Calculated properties

Compound	Case	Theory	Remark	ΔH(298 K) relative to separated reactants [kJ/mol]
gas-phase adduct of W(NH2)F5 with NH3 preceding protonolysis to W(NH2)2F4 and HF	singlet	PW6B95-D3(BJ)//ωB97X-D3(BJ)	not checked against measurements	-62.6